DFT results

## hexagonal Hf3PdCu2Zn3 (P-62m)
optB88-vdW results
DOS within ~0.2 eV of E_F: 0.672 states/eV per atom